{"formula": "ordered Mg₀.₅Zn₀.₂₅Hg₀.₂₅S₀.₂₅Se₀.₇₅", "sg": "Pm", "xc": "PBEsol", "mean distance from Mg to its 4 nearest neighbours [Å]": 2.527, "mean distance from Zn to its 4 nearest neighbours [Å]": 2.453}